When thermal ALD of Ru on Ru(0001) using RuCl₄ followed by AlH₃(N(CH₃)₃) (doses: 10 Pa for 2 s then 100 Pa for 10 s, with 5 s purges) is calculated with a mean-field microkinetic model on optB88-vdW//rev-vdW-DF2 (worse than guessing on published processes) (remark: this model missed its lab check; saturation is unsure, as dense layers rebuild the surface; the cycles deposit an excess of the co-reactant's metal, off the film's composition, with solid AlN favoured; the co-reactant alone keeps depositing its own metal; the outcome rests on a by-product's vapour pressure, which is very unsure), the net Ru growth per cycle (200 °C) is 3.1 atoms/nm².